Computed values

L12 Pt3Ni [Pm-3m], -2.4% biaxial strain in the (110) plane / MACE-MPA-0 (machine-learned potential) / E(ε) − E(0) 17.51 meV/atom / half-trace of the in-plane stress tensor (compression negative) -7.670 GPa
MgZnO2 [P3m1], +1.5% biaxial strain in the (0001) plane / rigid-ion Morse (force field) / E(ε) − E(0) 2.181 meV/atom / half-trace of the in-plane stress tensor (compression negative) 1.799 GPa
In4TeSe2S [P3m1], -3.6% uniaxial strain along [1-100], other dimensions held / SevenNet-l3i5+D3(BJ) (machine-learned potential) / E(ε) − E(0) 6.619 meV/atom / axial stress under uniaxial loading (tensile positive) -1.968 GPa
paraelectric SbSI, +2.4% uniaxial strain along [010], other dimensions held / SevenNet-l3i5+D3(BJ) (machine-learned potential) / E(ε) − E(0) 2.790 meV/atom / axial stress under uniaxial loading (tensile positive) 1.253 GPa
Cu5Ni3 [P2/m], +1.5% biaxial strain in the (010) plane, other dimensions held / SevenNet-0 (machine-learned potential) / E(ε) − E(0) 5.147 meV/atom / half-trace of the in-plane stress tensor (compression negative) 4.659 GPa
Al2InP3 [Pmm2], -3.6% biaxial strain in the (010) plane, other dimensions held / MACE-MPA-0 (machine-learned potential) / E(ε) − E(0) 40.49 meV/atom / half-trace of the in-plane stress tensor (compression negative) -8.455 GPa
WSe3 [P-421m], +1.6% biaxial strain in the (001) plane / MACE-MPA-0+D3(BJ) (machine-learned potential) (remark: doubtful: it relaxed to a cell whose proportions differ from the given one's by over 8%) / E(ε) − E(0) 1.480 meV/atom / half-trace of the in-plane stress tensor (compression negative) 0.473 GPa
GaAl2As3 [P3m1], +1.5% biaxial strain in the (0001) plane / revPBE+D3(BJ) / E(ε) − E(0) 5.003 meV/atom / half-trace of the in-plane stress tensor (compression negative) 2.375 GPa
B2 AlNi [Pm-3m], +1.5% biaxial strain in the (001) plane / r²SCAN (remark: doubtful) / E(ε) − E(0) 2.286 meV/atom
ordered In0.4Ga0.6As [Imm2], -0.8% biaxial strain in the (001) plane / PET-OMAD-S (machine-learned potential) / E(ε) − E(0) 0.840 meV/atom / half-trace of the in-plane stress tensor (compression negative) -0.675 GPa
AlGa2In2Sb5 [Imm2], -1.5% biaxial strain in the (001) plane / GGA-PBE (remark: doubtful) / E(ε) − E(0) 3.235 meV/atom
ilmenite SnZnO3, +1% biaxial strain in the (10-10) plane, other dimensions held / SevenNet-l3i5+D3(BJ) (machine-learned potential) / E(ε) − E(0) 2.371 meV/atom / half-trace of the in-plane stress tensor (compression negative) 3.167 GPa
cubic AlLaO3 [Pm-3m], +3% biaxial strain in the (110) plane / PET-OMat-S (machine-learned potential) / E(ε) − E(0) 24.17 meV/atom / half-trace of the in-plane stress tensor (compression negative) 11.09 GPa
Nb3Sr2BaO9 [P4/mmm], +1.6% biaxial strain in the (110) plane / PET-OMat-S (machine-learned potential) / E(ε) − E(0) 5.662 meV/atom / half-trace of the in-plane stress tensor (compression negative) 4.054 GPa
ZnFe2LiAs2 [P4mm], +2% uniaxial strain along [001] / MACE-MPA-0 (machine-learned potential) / E(ε) − E(0) 1.980 meV/atom / axial stress under uniaxial loading (tensile positive) 2.160 GPa
CeCsO2 [P4/mmm], -1% uniaxial strain along [001] / PET-OMat-S (machine-learned potential) / E(ε) − E(0) 0.042 meV/atom / axial stress under uniaxial loading (tensile positive) -0.106 GPa